Q: What does DFT (r2SCAN) give for SnHfF8 (Cmmm, no. 65)?
A: The first-stage gravimetric F2 release capacity is 4.2 %.

Task: estimate the DFT (r2SCAN) result for Sn2Al3F17 (C2/c, no. 15).
Answer: first-stage gravimetric F2 release capacity 5.9 %

Task: estimate the r2SCAN+U result for MnZrF8 (C2).
Answer: first-stage gravimetric F2 release capacity 6.4 %

Q: What does DFT (r2SCAN) give for AlMnF7 (Imma, no. 74)?
A: The first-stage gravimetric F2 release capacity is 8.8 %.